DFT results

LAK ΔSCF on r²SCAN geometries predicts that a Ga atom (neighbours O at 1.85, 1.88 and 1.90 Å; H at 1.53 Å; nearest metal Ga at 2.97 Å; 1.53 Å from the defect) at interstitial H (charge -1; as H on metal; nearest metals Ga at 1.5 Å, In at 3.0 Å, Ga at 3.2 Å, Ga at 3.4 Å and Ga at 3.5 Å) in low-density non-crystalline InGaZnO₄ (mass density 4.75 g/cm³) (remark: not checked against measurements; a learned potential made the glass; usually not the lowest form at this charge; without the cell's charged background, about 0.2 eV higher per unit of positive charge) has a XPS chemical shift ΔEb of the Ga 2p level relative to its mean in the defect-free film of -0.36 eV.